Computed values

Formula; System; Theory; Remark; Magnitude of the vacuum-level offset between the two faces [eV]
slab model of the monoclinic HfO2 (-101) surface (P21/c, free-standing, 8 cation layers); adsorbate density 5 H2O/35 Å² on each face; r²SCAN on r²SCAN+rVV10 geometries; "not checked against measurements; some molecules are loosely bound and turn easily; sensitive to the arrangement of H"; 0.10